| compound | system | functional | remark | mean initial-state O 1s binding-energy shift (relative to the same atoms without the defect) [eV] |
|---|---|---|---|---|
| amorphous oxide of In and Ga in the atomic ratio 2:1 | 12 O atoms (those within 4 Å of the defect) at an O vacancy (charge +2; the missing O was bonded to 2 In and 1 Ga; nearest metals Ga at 2.0 Å, In at 2.2 Å, In at 2.6 Å, In at 3.0 Å and Ga at 3.4 Å) | r²SCAN | not checked against measurements; a learned potential made the glass; without the cell's charged background, about 0.2 eV higher per unit of positive charge | 0.07 |
| amorphous oxide of In and Zn in the atomic ratio 1:5 | 10 O atoms (those within 4 Å of the defect) at interstitial H (charge -1; as H on metal; nearest metals Zn at 1.7 Å, Zn at 1.7 Å, Zn at 2.6 Å, In at 2.6 Å and In at 3.3 Å) | r²SCAN | not checked against measurements; a learned potential made the glass; usually not the lowest form at this charge; without the cell's charged background, about 0.2 eV higher per unit of positive charge | 0.16 |
| amorphous oxide of In and Ga in the atomic ratio 1:5 | 13 non-hydroxyl O atoms (those within 4 Å of the defect) at interstitial H (charge +1; as a hydroxyl; nearest metals Ga at 2.5 Å, Ga at 2.6 Å, In at 2.8 Å, Ga at 2.8 Å and In at 2.9 Å) | r²SCAN | not checked against measurements; a learned potential made the glass; without the cell's charged background, about 0.2 eV higher per unit of positive charge | 0.11 |
| amorphous In-Ga-Zn-O (In:Ga:Zn = 2:1:1) | 15 O atoms (those within 4 Å of the defect) at interstitial H (charge -1; as H on metal; nearest metals In at 1.8 Å, Ga at 1.9 Å, Ga at 2.7 Å, Ga at 3.2 Å and In at 3.2 Å) | r²SCAN | not checked against measurements; a learned potential made the glass; the structure isn't a minimum in HSE06; usually not the lowest form at this charge; includes a lasting rearrangement of the glass; without the cell's charged background, about 0.2 eV higher per unit of positive charge | -0.14 |
| amorphous InGaZnO₄ | 19 O atoms (those within 4 Å of the defect) at an O vacancy with one H 3.4 Å away (charge -1; as H on metal; the missing O was bonded to 3 In and 1 Ga; the metals nearest to the vacant site are Ga at 1.5 Å, Zn at 1.9 Å, Ga at 2.2 Å, Zn at 3.2 Å and Ga at 3.3 Å) | r²SCAN | not checked against measurements; a learned potential made the glass; metals trap two of the electrons, and in HSE06 such forms are almost never as stable as charge +1; without the cell's charged background, about 0.2 eV higher per unit of positive charge | -0.10 |
| amorphous oxide of Ga and Zn in the atomic ratio 1:1 | 12 O atoms (those within 4 Å of the defect) at an O vacancy holding one H (charge +1; as H on metal; the missing O was bonded to 2 Ga and 1 Zn; nearest metals Ga at 1.8 Å, Ga at 1.9 Å, Zn at 2.6 Å, Zn at 2.9 Å and Ga at 3.3 Å) | r²SCAN | not checked against measurements; a learned potential made the glass; without the cell's charged background, about 0.2 eV higher per unit of positive charge | -0.01 |
| amorphous In-Ga-Zn-O (In:Ga:Zn = 2:1:3) | 11 non-hydroxyl O atoms (those within 4 Å of the defect) at interstitial H (charge -1; as a hydroxyl; nearest metals Ga at 2.3 Å, In at 2.7 Å, Zn at 2.7 Å, In at 2.9 Å and In at 3.0 Å) | r²SCAN | not checked against measurements; a learned potential made the glass; the structure isn't a minimum in HSE06; it may ionize in a larger cell; metals trap two of the electrons, and in HSE06 such forms are almost never as stable as charge +1; without the cell's charged background, about 0.2 eV higher per unit of positive charge | -0.04 |
| amorphous In-Ga-Zn oxide (In:Ga:Zn = 5:1:3) | 11 non-hydroxyl O atoms (those within 4 Å of the defect) at interstitial H (charge -1; as a hydroxyl; nearest metals Zn at 2.3 Å, In at 2.6 Å, Ga at 2.8 Å, In at 2.9 Å and Zn at 3.0 Å) | r²SCAN | not checked against measurements; a learned potential made the glass; it may ionize in a larger cell; metals trap two of the electrons, and in HSE06 such forms are almost never as stable as charge +1; without the cell's charged background, about 0.2 eV higher per unit of positive charge | -0.13 |
| amorphous Ga-Zn oxide (Ga:Zn = 5:1) | 11 non-hydroxyl O atoms (those within 4 Å of the defect) at interstitial H (charge -1; as a hydroxyl; nearest metals Ga at 2.4 Å, Ga at 2.6 Å, Zn at 2.7 Å, Ga at 3.0 Å and Ga at 3.2 Å) | r²SCAN | not checked against measurements; a learned potential made the glass; metals trap two of the electrons; includes a lasting rearrangement of the glass; without the cell's charged background, about 0.2 eV higher per unit of positive charge | -0.16 |
| amorphous In-Ga-Zn-O (In:Ga:Zn = 5:1:6) | 14 O atoms (those within 4 Å of the defect) at an O vacancy holding one H (charge -1; as H on metal; the missing O was bonded to 4 In; nearest metals In at 1.5 Å, In at 2.1 Å, In at 2.2 Å, In at 2.5 Å and Zn at 3.7 Å) | r²SCAN | not checked against measurements; a learned potential made the glass; it may ionize in a larger cell; metals trap two of the electrons, and in HSE06 such forms are almost never as stable as charge +1; without the cell's charged background, about 0.2 eV higher per unit of positive charge | -0.07 |
| amorphous In-Ga-Zn oxide (In:Ga:Zn = 1:3:2) | 16 O atoms (those within 4 Å of the defect) at an O vacancy holding two H (charge 0; as two H on metals; the missing O was bonded to 2 Ga and 2 Zn; nearest metals Zn at 1.9 Å, Ga at 2.0 Å, Ga at 2.1 Å, Zn at 2.4 Å and Zn at 3.4 Å) | r²SCAN | not checked against measurements; a learned potential made the glass | 0.01 |
| amorphous In₂O₃ | 10 non-hydroxyl O atoms (those within 4 Å of the defect) at interstitial H (charge -1; as a hydroxyl; nearest metals In at 2.6 Å, In at 2.7 Å, In at 2.9 Å, In at 3.2 Å and In at 3.2 Å) | r²SCAN | not checked against measurements; a learned potential made the glass; metals trap two of the electrons, and in HSE06 such forms are almost never as stable as charge +1; includes a lasting rearrangement of the glass; without the cell's charged background, about 0.2 eV higher per unit of positive charge | 0.19 |
| amorphous In-Ga-Zn-O (In:Ga:Zn = 1:1:2) | 13 O atoms (those within 4 Å of the defect) at an O vacancy (charge +2; the missing O was bonded to 2 In and 2 Zn; nearest metals Zn at 1.8 Å, In at 2.3 Å, In at 2.3 Å, Zn at 2.8 Å and Ga at 3.3 Å) | r²SCAN | not checked against measurements; a learned potential made the glass; without the cell's charged background, about 0.2 eV higher per unit of positive charge | 0.27 |
| amorphous oxide of In and Ga in the atomic ratio 3:1 | 13 non-hydroxyl O atoms (those within 4 Å of the defect) at interstitial H (charge +1; as a hydroxyl; nearest metals Ga at 2.4 Å, In at 2.6 Å, In at 2.7 Å, In at 2.9 Å and In at 3.1 Å) | r²SCAN | not checked against measurements; a learned potential made the glass; without the cell's charged background, about 0.2 eV higher per unit of positive charge | 0.09 |
| amorphous oxide of Ga and Zn in the atomic ratio 2:1 | 13 O atoms (those within 4 Å of the defect) at an O vacancy holding one H (charge +1; as H on metal; the missing O was bonded to 3 Ga; nearest metals Ga at 1.6 Å, Ga at 2.7 Å, Ga at 3.2 Å, Ga at 3.4 Å and Zn at 3.4 Å) | r²SCAN | not checked against measurements; a learned potential made the glass; without the cell's charged background, about 0.2 eV higher per unit of positive charge | 0.05 |
| amorphous oxide of In and Zn in the atomic ratio 1:3 | 10 O atoms (those within 4 Å of the defect) at an O vacancy (charge 0; the missing O was bonded to 2 In and 2 Zn; nearest metals Zn at 1.8 Å, In at 2.2 Å, In at 2.2 Å, Zn at 2.4 Å and Zn at 3.1 Å) | r²SCAN | not checked against measurements; a learned potential made the glass; it may ionize in a larger cell | 0.10 |
| amorphous In-Zn oxide (In:Zn = 1:2) | 11 non-hydroxyl O atoms (those within 4 Å of the defect) at interstitial H (charge -1; as a hydroxyl; nearest metals Zn at 2.4 Å, Zn at 2.4 Å, In at 2.6 Å, In at 2.7 Å and Zn at 2.7 Å) | r²SCAN | not checked against measurements; a learned potential made the glass; it may ionize in a larger cell; metals trap two of the electrons, and in HSE06 such forms are almost never as stable as charge +1; includes a lasting rearrangement of the glass; without the cell's charged background, about 0.2 eV higher per unit of positive charge | -0.08 |
| amorphous In-Zn oxide (In:Zn = 2:1) | 14 non-hydroxyl O atoms (those within 4 Å of the defect) at two interstitial H from a split H2 (charge 0; as one H on metal and a hydroxyl; the metals nearest to either H are Zn at 1.8 Å, In at 2.0 Å, Zn at 2.5 Å, In at 2.6 Å and In at 2.6 Å) | r²SCAN | not checked against measurements; a learned potential made the glass | 0.03 |
| amorphous In-Ga-Zn oxide (In:Ga:Zn = 1:4:1) | 11 non-hydroxyl O atoms (those within 4 Å of the defect) at interstitial H (charge +1; as a hydroxyl; nearest metals Ga at 2.3 Å, In at 2.5 Å, In at 2.5 Å, Ga at 2.6 Å and Ga at 2.8 Å) | r²SCAN | not checked against measurements; a learned potential made the glass; without the cell's charged background, about 0.2 eV higher per unit of positive charge | 0.22 |